{"formula": "B grain-boundary diffusion in the (11-21)[1-100] symmetric tilt GB of HCP Ru", "xc": "r2SCAN", "remark": "this method missed its lab check", "energy of the segregated solute minus that at its most stable site in bulk Ru [eV]": -0.35}